Computed values

vdW-DF-cx predicts that Mn₂Sc (space group Fd-3m) has a spin polarisation of the electronic states near the Fermi level of 21.35 %. TM predicts that CaO₆Rh₂ (space group P-31m) (lattice parameters set to SrRh₂O₆ values) has a spin polarisation of the electronic states near the Fermi level of -90.48 % and a largest atomic spin magnetic moment of 0.940 μB. DFT-PBEsol gives PtCo2Ni2Al5 (space group R3m) (remark: doubtful) a spin polarisation of the electronic states near the Fermi level of -16.96 % and a largest atomic spin magnetic moment of 0.301 μB. DFT-PBEsol gives Bi₂PdPtTm₂ (space group P-4m2) a spin polarisation of the electronic states near the Fermi level of -87.97 % and a largest atomic spin magnetic moment of 1.469 μB. DFT (LDA) gives FeS₂Se₂W (space group C2/m) (lattice parameters set to SnWS₂Se₂ values) (remark: doubtful) a spin polarisation of the electronic states near the Fermi level of -46.04 %. mBEEF gives Ti5Co4Al (space group P4/mmm) (-3% biaxial strain in the (110) plane) a spin polarisation of the electronic states near the Fermi level of 44.22 % and a largest atomic spin magnetic moment of 1.290 μB. DFT-PBEsol predicts that AlCoF₆ (space group R-3) has a spin polarisation of the electronic states near the Fermi level of -100 % and a largest atomic spin magnetic moment of 3.127 μB. DFT (LDA) predicts that chromium(II) sulfide (space group P6₃/mmc) (remark: not the ground state) has a spin polarisation of the electronic states near the Fermi level of 37.96 %. DFT-r2SCAN gives AlCo₂Cu₂Ni (space group Imm2) (lattice parameters set to IrCo₂Cu₂Al values) a spin polarisation of the electronic states near the Fermi level of -50.09 % and a largest atomic spin magnetic moment of 1.896 μB. DFT-r2SCAN predicts that Co₄Mn₃Pb (space group P4/mmm) (remark: doubtful) has a spin polarisation of the electronic states near the Fermi level of 14.81 %. HISS predicts that Bi₃CoLa₂Rh₄ (space group P-4m2) (remark: doubtful) has a spin polarisation of the electronic states near the Fermi level of 9.11 %. DFT-PBEsol gives Br₄Cl₂IrK₂ (space group I4/mmm) (remark: doubtful: the smearing may have much effect on the result) a spin polarisation of the electronic states near the Fermi level of -34.88 % and a largest atomic spin magnetic moment of 0.447 μB. DFT-r2SCAN predicts that CoRu₄V₅ (space group P4/mmm) has a spin polarisation of the electronic states near the Fermi level of 69.69 % and a largest atomic spin magnetic moment of 1.506 μB. DFT-PBEsol predicts that AgCo₄Ti₅ (space group P4/mmm) (remark: doubtful) has a spin polarisation of the electronic states near the Fermi level of 11.95 %. DFT-PBEsol predicts that Cr₇LaO₁₂ (space group Im-3) has a spin polarisation of the electronic states near the Fermi level of 99.87 % and a largest atomic spin magnetic moment of 3.119 μB. mBEEF predicts that Br₅Rb₂V (space group I4mm) ([001] axis strained uniaxially by -0.8%) has a spin polarisation of the electronic states near the Fermi level of 100 % and a largest atomic spin magnetic moment of 2.065 μB. LAK predicts that MoReS₆Ti (space group P3m1) (remark: doubtful) has a spin polarisation of the electronic states near the Fermi level of 68.54 %. SCAN gives GeMnTaV (space group F-43m) (lattice parameters set to VCrMnGe values) a spin polarisation of the electronic states near the Fermi level of 13.85 % and a largest atomic spin magnetic moment of 2.055 μB. DFT-r2SCAN predicts that GaMnIr2 (space group P4/mmm) (spins parallel) (remark: doubtful: the average over energy may be far from the value at the Fermi level itself, and can even change the other way) has a spin polarisation of the electronic states near the Fermi level of 75.78 %. revTPSS gives chromium phosphide (space group I4₁md) (lattice parameters set to VP values) (remark: doubtful) a spin polarisation of the electronic states near the Fermi level of 16.02 %. DFT (LDA) predicts that Co₃Ti₅ (space group P4/mmm) (under 6 GPa pressure) (remark: doubtful: the result may owe much to the strain of another method's geometry) has a spin polarisation of the electronic states near the Fermi level of 0.08 % and a largest atomic spin magnetic moment of 0.168 μB. r2SCAN+D3(BJ) predicts that VSnSe3Te (space group Cm) has a spin polarisation of the electronic states near the Fermi level of 48.77 % and a largest atomic spin magnetic moment of 1.656 μB. DFT-PBEsol predicts that AgCrF5 (space group Immm) (spins ferromagnetic) has a spin polarisation of the electronic states near the Fermi level of 83.69 % and a largest atomic spin magnetic moment of 2.039 μB. DFT-r2SCAN gives F₆LuV (space group Fm-3m) a spin polarisation of the electronic states near the Fermi level of 100 % and a largest atomic spin magnetic moment of 1.882 μB. DFT-r2SCAN gives MnCr6Al6 (space group Immm) (remark: doubtful) a spin polarisation of the electronic states near the Fermi level of 7.14 %. DFT-r2SCAN predicts that Zr4VO3N2 (space group R-3m) (remark: doubtful) has a spin polarisation of the electronic states near the Fermi level of -8.29 %. MS-B86bl predicts that CoY₃Zn₂ (space group P4/mmm) has a spin polarisation of the electronic states near the Fermi level of -9.90 % and a largest atomic spin magnetic moment of 1.459 μB. DFT (LDA) gives CrN₄Nb₃ (space group R-3m) a spin polarisation of the electronic states near the Fermi level of 3.56 %. DFT-PBEsol gives Ir₄Mn₃ (space group I4/mmm) a spin polarisation of the electronic states near the Fermi level of 2.89 % and a largest atomic spin magnetic moment of 0.704 μB. rVV10 predicts that Ge₆Mn₆Zr (space group P6/mmm) (parallel spin alignment) (remark: doubtful) has a spin polarisation of the electronic states near the Fermi level of 8.73 %. DFT-r2SCAN gives BiEuLi (space group P6₃/mmc) (lattice parameters set to LiBaBi values) a spin polarisation of the electronic states near the Fermi level of 99.90 % and a largest atomic spin magnetic moment of 6.616 μB. DFT-r2SCAN predicts that RbCuAlF6 (space group P312) has a spin polarisation of the electronic states near the Fermi level of -100 % and a largest atomic spin magnetic moment of 0.776 μB.